1. CuAl2SnSiAs5 (P1), V_Cu^0 defect, μ_Cu at the Cu-rich limit: r²SCAN formation energy 0.99 eV
2. bridgmanite (magnesium metasilicate): r²SCAN density 4.10 g/cm³, energy above competing phases 201 meV/atom, cohesive energy 5.85 eV/atom; vs measured: density = 4.1 g/cm³ (bridgmanite, GdFeO3-type perovskite)
3. ScAl2Si2 (P-3m1): r²SCAN formation energy -0.32 eV/atom
4. Dy2CuGa2O7 (Pnnm): r²SCAN shear modulus 67 GPa, Young's modulus 174 GPa
5. nickel orthotellurate (Ia-3): r²SCAN net magnetic moment 0.00 μB/atom
6. K3ZnW2O9 (Cmme): r2SCAN+U largest atomic moment 0.82 μB, magnetisation 0.00 T, lead of parallel spins over the best other order -4 meV per magnetic atom
7. ScFeP (Pnma), compare: mixture: DFT-LDA volume in LDA 12.91 Å³ per atom, formation energy in LDA -1.203 eV per atom, largest moment on an atom in LDA 0.00 μB
8. L12 VAl3 (Pm-3m): r²SCAN shear modulus 71 GPa, Young's modulus 173 GPa